| Formula | Space group | System | Method | Remark | Result |
|---|---|---|---|---|---|
| wurtzite AlN | P63mc | sulfur-zirconium pair (SN–ZrAl), charge -1, spin 1/2, about C1 symmetry, nucleus: N with 3 Al at 1.81 to 1.86 Å and 1 Zr at 2.13 Å, 2.13 Å from the atom with the most spin | DD-PBE0 on HSE06 geometries | the ground state is unsure | isotropic hyperfine parameter A_iso of ¹⁴N -0.33 MHz; nitrogen-14 anisotropic hyperfine parameter (A∥ − a)/2 2.10 MHz; e²Qq/h (¹⁴N) -1.07 MHz; spin-up minus spin-down electron count in the atom's Voronoi cell 0.054 electrons |
| h-BN | P63/mmc | silicon-silicon pair (SiB–SiB), at the measured lattice, charge +1, spin 1/2, about C1 symmetry, nucleus: N with 3 B at 1.44 to 1.45 Å, 3.77 Å from the atom with the most spin | PBEsol on HSE06 geometries | - | isotropic hyperfine parameter A_iso of ¹⁴N 2.09 MHz; nitrogen-14 anisotropic hyperfine parameter (A∥ − a)/2 0.36 MHz; e²Qq/h (¹⁴N) 0.21 MHz; spin-up minus spin-down electron count in the atom's Voronoi cell 0.010 electrons |
| hexagonal GaN | - | magnesium-manganese pair (MgGa–MnGa), charge +1, spin 1, about Cs symmetry, nucleus: N with 1 Mn at 1.76 Å, 2 Ga at 2.02 Å and 1 Mg at 2.14 Å, 1.76 Å from the atom with the most spin | DD-PBE0 on HSE06 geometries | - | isotropic hyperfine parameter A_iso of ¹⁴N -2.42 MHz; nitrogen-14 anisotropic hyperfine parameter (A∥ − a)/2 -2.19 MHz; spin-up minus spin-down electron count in the atom's Voronoi cell -0.019 electrons |
| beta-Si3N4 | P63/m | Nb on Si's site, charge 0, spin 1/2, about Cs symmetry, nucleus: N with 2 Si at 1.71 Å and 1 Nb at 2.02 Å, 2.02 Å from the atom with the most spin | DD-PBE0 on HSE06 geometries | - | isotropic hyperfine parameter A_iso of ¹⁴N -1.43 MHz; nitrogen-14 anisotropic hyperfine parameter (A∥ − a)/2 2.59 MHz; e²Qq/h (¹⁴N) -1.66 MHz; spin-up minus spin-down electron count in the atom's Voronoi cell 0.057 electrons |